{"compound": "InGaZnO4 in the amorphous phase", "system": "O atom (bonded to 1 In and 2 Ga at 1.84 to 2.21 Å), defect-free, quenched sample 8", "method": "r2SCAN", "remark": "such values missed their lab check; a learned potential made the glass", "C_Q (e²qQ/h) of ¹⁷O [MHz]": 6.25, "quadrupolar asymmetry": 0.12}